Simulation summary

the gas-phase reaction IrCp(CO)(N2) → IrCp(N2) + CO | ωB97M-V//PBE0-D3(BJ) (remark: not checked against measurements) | enthalpy of bond dissociation at 298 K 255.5 kJ/mol | ΔG (298 K, 1 bar) 207 kJ/mol | ΔG (500 K, 1 bar) 174 kJ/mol | ΔG (700 K, 1 bar) 141 kJ/mol
gas-phase reaction IrCp(CO)2 → IrCp(CO) + CO | CCSD(T)//PBE0-D3(BJ) (remark: not checked against measurements; a ground state's spin is unsure) | enthalpy of bond dissociation at 298 K 283.9 kJ/mol
gas-phase reaction AlMe2Cl(thf) → AlMe2Cl + THF, thf: tetrahydrofuran | ωB97M(2)//PBE0-D3(BJ) (remark: this method missed its lab check) | enthalpy of bond dissociation at 298 K 115.1 kJ/mol
gas-phase reaction In(thd) → In + thd, thd: 2,2,6,6-tetramethyl-3,5-heptanedionato | ωB97M-V//PBE0-D3(BJ) (remark: not checked against measurements; spin-orbit coupling is treated only roughly) | enthalpy of bond dissociation at 298 K 381.4 kJ/mol | ΔG (298 K, 1 bar) 335 kJ/mol | ΔG (500 K, 1 bar) 302 kJ/mol | ΔG (700 K, 1 bar) 270 kJ/mol
the gas-phase reaction SiMe3(tBu) → SiMe3 + tBu | ωB97M(2)//PBE0-D3(BJ) | enthalpy of bond dissociation at 298 K 353.5 kJ/mol
the gas-phase reaction ReCp(vtms)(CO)2 → ReCp(vtms)(CO) + CO, vtms: vinyltrimethylsilane | CCSD(T)//PBE0-D3(BJ) (remark: not checked against measurements) | enthalpy of bond dissociation at 298 K 206.2 kJ/mol
gas-phase reaction ZrF3 → ZrF2 + F | CCSD(T)//PBE0-D3(BJ) (remark: not checked against measurements; a ground state's spin is unsure) | enthalpy of bond dissociation at 298 K 673.7 kJ/mol
gas-phase reaction IrCp(chd) → IrCp + chd, chd: 1,3-cyclohexadiene | ωB97M-V//PBE0-D3(BJ) (remark: not checked against measurements) | enthalpy of bond dissociation at 298 K 453.3 kJ/mol | ΔG (298 K, 1 bar) 391 kJ/mol | ΔG (500 K, 1 bar) 347 kJ/mol | ΔG (700 K, 1 bar) 304 kJ/mol
gas-phase reaction In(allyl) → In + allyl | PBE0-D3(BJ) (remark: not checked against measurements; spin-orbit coupling is treated only roughly) | enthalpy of bond dissociation at 298 K 178.7 kJ/mol | reaction entropy ΔSr (298 K, 1 bar) 116 J/(mol K)
gas-phase reaction GeMe3I → GeMe2I + Me | ωB97M-V//PBE0-D3(BJ) | enthalpy of bond dissociation at 298 K 327.4 kJ/mol | ΔG (298 K, 1 bar) 276 kJ/mol | ΔG (500 K, 1 bar) 241 kJ/mol | ΔG (700 K, 1 bar) 206 kJ/mol
gas-phase reaction Hf(NMe2)3(OPh) → Hf(NMe2)3 + OPh | CCSD(T)//PBE0-D3(BJ) (remark: not checked against measurements) | enthalpy of bond dissociation at 298 K 453.8 kJ/mol
gas-phase reaction CH2 → CH + H | r²SCAN-D4//PBE0-D3(BJ) (remark: the program warned about an electronic state) | enthalpy of bond dissociation at 298 K 453.2 kJ/mol
gas-phase reaction GeMeF3 → GeMeF2 + F | PBE0-D3(BJ) | enthalpy of bond dissociation at 298 K 522.9 kJ/mol | reaction entropy ΔSr (298 K, 1 bar) 153 J/(mol K)
the gas-phase reaction Ag(dmap) → Ag + dmap, dmap: 1-dimethylamino-2-propoxo | r²SCAN-D4//PBE0-D3(BJ) (remark: not checked against measurements) | enthalpy of bond dissociation at 298 K 186.4 kJ/mol
gas-phase reaction Ba(NEtMe)2 → Ba(NEtMe) + NEtMe | CCSD(T)//PBE0-D3(BJ) (remark: not checked against measurements) | enthalpy of bond dissociation at 298 K 259.8 kJ/mol
gas-phase reaction Ba(iPr-fmd)2 → Ba(iPr-fmd) + iPr-fmd, iPr-fmd: N,N'-diisopropylformamidinato | ωB97M-V//PBE0-D3(BJ) (remark: not checked against measurements) | enthalpy of bond dissociation at 298 K 414.3 kJ/mol | ΔG (298 K, 1 bar) 352 kJ/mol | ΔG (500 K, 1 bar) 306 kJ/mol | ΔG (700 K, 1 bar) 260 kJ/mol
the gas-phase reaction TiMe(NMe2)3 → Ti(NMe2)3 + Me | ωB97M(2)//PBE0-D3(BJ) | enthalpy of bond dissociation at 298 K 280.9 kJ/mol
gas-phase reaction BF3(NCMe) → BF3 + MeCN, NCMe: acetonitrile | ωB97M-V//PBE0-D3(BJ) (remark: this method missed its lab check) | enthalpy of bond dissociation at 298 K 29.2 kJ/mol | ΔG (298 K, 1 bar) -11 kJ/mol | ΔG (500 K, 1 bar) -41 kJ/mol | ΔG (700 K, 1 bar) -70 kJ/mol
gas-phase reaction Si(NCO)4 → Si(NCO)3 + NCO | ωB97M-V//PBE0-D3(BJ) (remark: not checked against measurements) | enthalpy of bond dissociation at 298 K 521.1 kJ/mol | ΔG (298 K, 1 bar) 469 kJ/mol | ΔG (500 K, 1 bar) 432 kJ/mol | ΔG (700 K, 1 bar) 393 kJ/mol
gas-phase reaction Zr(NMe2)3(iPr-amd) → Zr(NMe2)3 + iPr-amd, iPr-amd: N,N'-diisopropylacetamidinato | ωB97M-V//PBE0-D3(BJ) (remark: not checked against measurements) | enthalpy of bond dissociation at 298 K 461.6 kJ/mol | ΔG (298 K, 1 bar) 396 kJ/mol | ΔG (500 K, 1 bar) 350 kJ/mol | ΔG (700 K, 1 bar) 305 kJ/mol
gas-phase reaction BCl3(thf) → BCl3 + THF, thf: tetrahydrofuran | ωB97M(2)//PBE0-D3(BJ) (remark: this method missed its lab check) | enthalpy of bond dissociation at 298 K 77.1 kJ/mol
gas-phase reaction BiCl2(NHtBu) → BiCl2 + NHtBu | r²SCAN-D4//PBE0-D3(BJ) (remark: not checked against measurements) | enthalpy of bond dissociation at 298 K 203.6 kJ/mol
gas-phase reaction GeH3(OiPr) → GeH3 + OiPr | PBE0-D3(BJ) (remark: not checked against measurements) | enthalpy of bond dissociation at 298 K 348.1 kJ/mol | reaction entropy ΔSr (298 K, 1 bar) 162 J/(mol K)
gas-phase reaction GeCl → Ge + Cl | CCSD(T)//PBE0-D3(BJ) | enthalpy of bond dissociation at 298 K 377.5 kJ/mol
the gas-phase reaction SrCl2 → SrCl + Cl | PBE0-D3(BJ) (remark: not checked against measurements) | enthalpy of bond dissociation at 298 K 466.3 kJ/mol | reaction entropy ΔSr (298 K, 1 bar) 111 J/(mol K)
gas-phase reaction AlCl3(NHMe2) → AlCl3 + HNMe2 | r²SCAN-D4//PBE0-D3(BJ) (remark: this method missed its lab check) | enthalpy of bond dissociation at 298 K 180.1 kJ/mol
gas-phase reaction PMe2Ph → PMe2 + Ph | CCSD(T)//PBE0-D3(BJ) (remark: not checked against measurements) | enthalpy of bond dissociation at 298 K 351.2 kJ/mol
the gas-phase reaction AlMe(OMe)2 → AlMe(OMe) + OMe | ωB97M(2)//PBE0-D3(BJ) (remark: not checked against measurements) | enthalpy of bond dissociation at 298 K 480.0 kJ/mol
gas-phase reaction YCl3(NCMe) → YCl3 + MeCN, NCMe: acetonitrile | ωB97M-V//PBE0-D3(BJ) (remark: not checked against measurements) | enthalpy of bond dissociation at 298 K 127.2 kJ/mol | ΔG (298 K, 1 bar) 91 kJ/mol | ΔG (500 K, 1 bar) 63 kJ/mol | ΔG (700 K, 1 bar) 36 kJ/mol
gas-phase reaction GaH2 → GaH + H | ωB97M-V//PBE0-D3(BJ) (remark: not checked against measurements) | enthalpy of bond dissociation at 298 K 164.1 kJ/mol | ΔG (298 K, 1 bar) 137 kJ/mol | ΔG (500 K, 1 bar) 119 kJ/mol | ΔG (700 K, 1 bar) 99 kJ/mol
the gas-phase reaction Si(NH2)(OMe)3 → Si(OMe)3 + NH2 | ωB97M-V//PBE0-D3(BJ) (remark: not checked against measurements) | enthalpy of bond dissociation at 298 K 490.8 kJ/mol | ΔG (298 K, 1 bar) 442 kJ/mol | ΔG (500 K, 1 bar) 410 kJ/mol | ΔG (700 K, 1 bar) 378 kJ/mol
gas-phase reaction Se(NMe2)2 → Se(NMe2) + NMe2 | CCSD(T)//PBE0-D3(BJ) (remark: not checked against measurements) | enthalpy of bond dissociation at 298 K 187.1 kJ/mol